| Crystal | Space group | Method | Result |
|---|---|---|---|
| MgBi2HfO6 | R3, No. 146 | TPSSh | average volume per atom 13.4 Å^3/atom |
| ScGaAlN3 | Imm2, No. 44 | GGA-PBEsol | a-axis lattice constant 3.001 Å; b-axis lattice constant 4.342 Å; unit-cell edge length c 8.953 Å; crystal density 5.229 g/cm^3; mean NN distance 2.068 Å; minimum distance from N to its nearest neighbors 2.032 Å |
| ZrN | P-62m, No. 189 | GGA-PBEsol | wavenumber of the lowest-lying optical phonon at the Brillouin zone centre (negative if imaginary) 145.9 cm^-1 |
| AuSi2P3 | Imm2, No. 44 | MACE-MPA-0 (machine-learned potential) | average volume per atom 19.4 Å^3/atom |